DFT results

Ge₃N₄ (germanium nitride), (0001) film, thickness ≈ 8 Å, Sb substituted for the outermost N; PBEsol; electron affinity: 4.4 eV